YPt2Sn (space group No. 194); r2SCAN meta-GGA; density of states within about 0.2 eV of the Fermi level 0.414 states/eV per atom
Zr2IrRu3 (space group No. 166), +0.75% equibiaxial strain in (0001); rMS-RPBEl (remark: doubtful: the average over energy may be far from the value at the Fermi level itself, and can even change the other way); density of states within about 0.2 eV of the Fermi level 1.130 states/eV per atom
WPt3 (space group No. 223); TPSS; density of states within about 0.2 eV of the Fermi level 0.337 states/eV per atom
CuZnGa2 (space group No. 63), -2% equibiaxial strain in (010); MS0; density of states within about 0.2 eV of the Fermi level 0.242 states/eV per atom
AuAl (space group No. 11), +1.5% axial strain along [001] at fixed cross-section; optB88-vdW; density of states within about 0.2 eV of the Fermi level 0.241 states/eV per atom
LaZnAl (space group No. 186); rMS-RPBEl; density of states within about 0.2 eV of the Fermi level 0.212 states/eV per atom
SrNiCoSn2 (space group No. 129), +1% equibiaxial strain in (001); DFT (PBEsol); density of states within about 0.2 eV of the Fermi level 0.845 states/eV per atom; energy relative to the unstrained cell 0.908 meV/atom; mean in-plane stress, positive in tension 0.863 GPa
Ba3Co (space group No. 65); DFT-LDA; density of states within about 0.2 eV of the Fermi level 1.110 states/eV per atom; mean Fermi velocity 2.305 10⁵ m/s
HfNi4S4 (space group No. 121), +0.5% equibiaxial strain in (110); HSE06 hybrid DFT; density of states within about 0.2 eV of the Fermi level 0.570 states/eV per atom; energy relative to the unstrained cell 0.191 meV/atom; mean in-plane stress, positive in tension 0.411 GPa
YAl2BP4 (space group No. 44); DFT-LDA; density of states within about 0.2 eV of the Fermi level 0.309 states/eV per atom
Zr6FeBi2 (space group P-62m); HSE06 hybrid DFT; density of states within about 0.2 eV of the Fermi level 0.505 states/eV per atom
CrFe5Al4 (space group No. 123); TASK (remark: doubtful); density of states within about 0.2 eV of the Fermi level 1.163 states/eV per atom; spin polarisation near the Fermi level -56.34 %; largest spin moment on one atom 2.550 μB